First-principles data

formula & symmetry & system & method & remark & result & measured \\
\hline
SnSi3 & R3m & - & GGA-PBE & - & heat of formation 0.14 eV/atom & - \\
Ba$_2$O$_6$SnTi & Amm2, No. 38 & neutral vacant Ba site ($\mathrm{Vac_{Ba}}$), calculated in a cell of 30 atoms & GGA-PBE & doubtful: the moment doesn't fit the electron count, so bands are partly filled on this k-mesh & calculated maximum bandgap in the neighbourhood of the Fermi energy 2.120 eV; calculated E$_{LUMO}$ − E$_{HOMO}$ 0.000 eV & - \\
AlInP$_2$ & P$\bar{4}$m2, No. 115 & neutral P-on-Al antisite defect ($\mathrm{P_{Al}}$), calculated in a cell of 32 atoms & HSE06@PBE & - & calculated maximum bandgap in the neighbourhood of the Fermi energy 0.840 eV; calculated E$_{LUMO}$ − E$_{HOMO}$ 0.807 eV & Al0.5In0.5P (alloy, F-43m): smallest direct gap = 2.61 eV (film, 6e+17 carriers per cm³, p-type cladding layer in laser structure, photoreflectance) \\
CoH$_3$Zr & Cmcm, No. 63 & (100)-oriented surface, thickness t = 3.5 Å & DFT-LDA & doubtful: it includes the strain energy of another functional's geometry & surface energy 1.94 J/m^2 & - \\
C40 MoSi$_2$ & - & (0001)-oriented surface, thickness t = 6.6 Å & PET-MAD-S 1.6 (machine-learned potential) & - & surface energy 2.02 J/m^2 & - \\
GeSiTiZr & P2$_1$/m, No. 11 & (010)-oriented surface, thickness t = 7.4 Å & GGA-PBEsol & - & mean nearest-neighbour distance 2.543 Å; z$_{max}$ − z$_{min}$ of the slab's atomic positions 5.872 Å; minimum interatomic distance 2.468 Å & - \\
Al$_5$GaP$_6$ & P3m1, No. 156 & neutral vacant Al site ($\mathrm{Vac_{Al}}$) (site 5 of 5), calculated in a cell of 36 atoms & GGA-PBE & doubtful: the moment doesn't fit the electron count, so bands are partly filled on this k-mesh & total magnetization of the cell 0.750 Bohr magnetons; largest atomic spin magnetic moment 0.180 Bohr magnetons & - \\
Al2AsP & P-4m2 & neutral As vacancy, 32-atom cell & HSE & - & calculated maximum bandgap in the neighbourhood of the Fermi energy 0.442 eV; calculated E$_{LUMO}$ − E$_{HOMO}$ 0.315 eV; total magnetization of the cell 0.999 Bohr magnetons; largest atomic spin magnetic moment 0.042 Bohr magnetons & - \\
O$_6$SnSr$_2$Ti & I4/m, No. 87 & (100)-oriented surface, thickness t = 8.3 Å & rigid-ion Morse (force field) & doubtful & surface energy 1.65 J/m^2 & - \\
fcc Au & - & - & EAM (force field) & - & G$_{VRH}$ 27.53 GPa; polycrystalline Young's modulus (Hill) 78.30 GPa; elastic tensor component C$_{11}$ 186.5 GPa; elastic tensor component C$_{12}$ 157.5 GPa; elastic tensor component C$_{44}$ 42.21 GPa & shear modulus = 28 GPa (fcc, polycrystal), Young's modulus = 82.7 GPa (wrought), C11 = 186 GPa (fcc, single crystal, 298 K), C12 = 164.5 GPa (single crystal), C44 = 42 GPa (fcc) \\
GeSi$_3$ & P3m1, No. 156 & Ga atom occupying a Ge lattice site ($\mathrm{Ga_{Ge}}$) (next to 1 Ge and 3 Si), substituted fraction x = 1/9 & DFT-LDA & doubtful: it includes the strain energy of another functional's geometry & substitution energy 0.26 eV & - \\
Ru$_2$Si & Pnma, No. 62 & - & GGA-PBEsol & - & heat of formation -0.43 eV/atom & - \\
CRh$_3$Y & Pm$\bar{3}$m, No. 221 & neutral vacant Y site ($\mathrm{Vac_{Y}}$), 40-atom simulation cell, with respect to the elemental phases & vdW-DF-cx & doubtful: it includes the strain energy of another functional's geometry & defect formation energy 5.03 eV & - \\
AlCHfNb & P$\bar{6}$m2, No. 187 & Zr atom occupying a Nb lattice site ($\mathrm{Zr_{Nb}}$) (site 1 of 2), 8.33% Zr doping & GGA-PBE & - & cell length a 3.189 Å; c 28.51 Å; average of the 3 shortest interatomic distances from the doping site 2.289 Å; relative change in volume per atom 0.757 % & - \\
W2MoSi6 & C222 & - & GGA-PBEsol & - & heat of formation -0.44 eV/atom & - \\
beta-N$_4$Si$_3$ & - & neutral interstitial H atom ($\mathrm{H_{i}}$), calculated in a cell of 28 atoms & GGA-PBEsol & - & calculated maximum bandgap in the neighbourhood of the Fermi energy 3.939 eV; calculated E$_{LUMO}$ − E$_{HOMO}$ 0.000 eV & undoped N4Si3 (amorphous): band gap = 5.0 eV (298 K) \\
GeSb$_2$SeTe$_3$ & R3m, No. 160 & ultrathin sheet, number of layers: 1 & WC & doubtful: the k-points may have missed a band edge, or a crossing of bands & electron affinity χ 3.93 eV & - \\
Ge$_2$HfO$_8$Ti & I$\bar{4}$m2, No. 119 & - & PBE+U & - & cell volume per atom 11.5 A^3/atom & - \\
In6Te2Se3S & Cm & - & r²SCAN & doubtful: it includes the strain energy of another functional's geometry & heat of formation -0.55 eV/atom & - \\
CoPdNi & P3m1 & - & GGA-PBEsol & - & cell length a 2.592 Å; c 6.199 Å & - \\
IrSi$_2$Ti & P2$_1$/m, No. 11 & (010)-oriented surface, thickness t = 4.0 Å & GGA-PBEsol & - & electronic DOS in a window of about ±0.2 eV centered on the Fermi energy 0.561 states/eV per atom & - \\
GaInSe$_2$ & Cm, No. 8 & ultrathin sheet, number of layers: 2 & PBE+D3(BJ) & - & mean nearest-neighbour distance 2.514 Å; vertical height h between the lowest and highest atoms 13.32 Å; average interlayer spacing 8.167 Å & - \\
AlAs$_3$GaIn & P6$_3$mc, No. 186 & (10$\bar{1}$0)-oriented surface, thickness t = 7.1 Å & HSE06@PBE & - & ionization potential (IP) 5.27 eV & - \\
C$_2$NbZr & R$\bar{3}$m, No. 166 & (10$\bar{1}$0)-oriented surface, thickness t = 4.6 Å & GGA-PBEsol & - & work function Φ 4.08 eV & - \\